First-principles data

r2SCAN run on SmRuAsO [P4/nmm, no. 129] finished: 4p-projected electron count per As site in the occupied bands = 3.5, normalized first moment of the occupied As 4p projected density of states about EF = -3.97 eV, 2p-projected electron count per O site in the occupied bands = 4.8, normalized first moment of the occupied O 2p projected density of states about EF = -4.23 eV
r2SCAN+rVV10 run on Tl₂PbUSe₄ [P2/m, no. 10] finished: 6d-projected electron count per U site in the occupied bands = 2.3, 5f-projected electron count per U site in the occupied bands = 2.9, centre of gravity of the occupied U 5f states with respect to the top of the valence band = -0.78 eV, 4p-projected electron count per Se site in the occupied bands = 4.5, centre of gravity of the occupied Se 4p states with respect to the top of the valence band = -2.53 eV
r2SCAN run on W₂CoNi₆ [C2/m, no. 12] finished: 5d-projected electron count per W site in the occupied bands = 5.1, normalized first moment of the occupied W 5d projected density of states about EF = -3.71 eV, 3d-projected electron count per Co site in the occupied bands = 7.9, normalized first moment of the occupied Co 3d projected density of states about EF = -2.49 eV, 3d-projected electron count per Ni site in the occupied bands = 8.8, normalized first moment of the occupied Ni 3d projected density of states about EF = -2.31 eV
r2SCAN+rVV10 run on TaOIBrCl [C2/m, no. 12] finished: 5d-projected electron count per Ta site in the occupied bands = 2.8, centre of gravity of the occupied Ta 5d states with respect to the top of the valence band = -3.95 eV, 2p-projected electron count per O site in the occupied bands = 4.8, centre of gravity of the occupied O 2p states with respect to the top of the valence band = -3.94 eV, 5p-projected electron count per I site in the occupied bands = 5.1, centre of gravity of the occupied I 5p states with respect to the top of the valence band = -1.59 eV
r2SCAN run on Mn₃Ni₁₂Zn [P4/mmm, no. 123] finished: 3d-projected electron count per Mn site in the occupied bands = 5.7, normalized first moment of the occupied Mn 3d projected density of states about EF = -2.50 eV, 3d-projected electron count per Ni site in the occupied bands = 8.8, normalized first moment of the occupied Ni 3d projected density of states about EF = -2.03 eV, 3d-projected electron count per Zn site in the occupied bands = 10, normalized first moment of the occupied Zn 3d projected density of states about EF = -7.25 eV
r2SCAN run on Zr3ZnAl3Ge2 [P-62m] finished: 4s-projected electron count per Ge site in the occupied bands = 1.2, normalized first moment of the occupied Ge 4s projected density of states about EF = -9.99 eV, 4p-projected electron count per Ge site in the occupied bands = 3.0, normalized first moment of the occupied Ge 4p projected density of states about EF = -3.97 eV
r2SCAN run on HfFeSn [P6̄2m, no. 189] finished: 5d-projected electron count per Hf site in the occupied bands = 3.2, normalized first moment of the occupied Hf 5d projected density of states about EF = -2.28 eV, 3d-projected electron count per Fe site in the occupied bands = 6.9, normalized first moment of the occupied Fe 3d projected density of states about EF = -1.90 eV, 5s-projected electron count per Sn site in the occupied bands = 1.3, normalized first moment of the occupied Sn 5s projected density of states about EF = -8.32 eV
r2SCAN run on GdIr₂B₂ [Fddd, no. 70] finished: 5d-projected electron count per Gd site in the occupied bands = 1.9, normalized first moment of the occupied Gd 5d projected density of states about EF = -3.38 eV, 4f-projected electron count per Gd site in the occupied bands = 7.1, normalized first moment of the occupied Gd 4f projected density of states about EF = -5.70 eV, 5d-projected electron count per Ir site in the occupied bands = 7.8, normalized first moment of the occupied Ir 5d projected density of states about EF = -4.17 eV
r2SCAN+rVV10 run on HgTeI [C2/m] finished: 5d-projected electron count per Hg site in the occupied bands = 10, centre of gravity of the occupied Hg 5d states with respect to the top of the valence band = -6.81 eV, 5s-projected electron count per Te site in the occupied bands = 1.9, centre of gravity of the occupied Te 5s states with respect to the top of the valence band = -11.18 eV, 5p-projected electron count per Te site in the occupied bands = 4.3, centre of gravity of the occupied Te 5p states with respect to the top of the valence band = -2.58 eV
r2SCAN+U run on InVF₆ [P3̄1c, no. 163] finished: 2p-projected electron count per F site in the occupied bands = 5.6, centre of gravity of the occupied F 2p states with respect to the top of the valence band = -4.59 eV
r2SCAN run on IrPd4In5 [P4/mmm] finished: 5p-projected electron count per In site in the occupied bands = 2.1, normalized first moment of the occupied In 5p projected density of states about EF = -4.14 eV
r2SCAN+rVV10 run on Cs₃La₃UTe₈ [R3̄m, no. 166] finished: 5p-projected electron count per Cs site in the occupied bands = 6.0, centre of gravity of the occupied Cs 5p states with respect to the top of the valence band = -8.64 eV, 5d-projected electron count per La site in the occupied bands = 1.8, 4f-projected electron count per La site in the occupied bands = 0.2, centre of gravity of the occupied La 4f states with respect to the top of the valence band = -1.09 eV, 6d-projected electron count per U site in the occupied bands = 2.4